Computed values

* CaF2-type PtAl2 (111) surface: r²SCAN adsorption energy of CO by r2SCAN -0.80 eV
* ZrRu3B (100) surface (Pm-3m, #221): r²SCAN adsorption energy of CO by r2SCAN -2.80 eV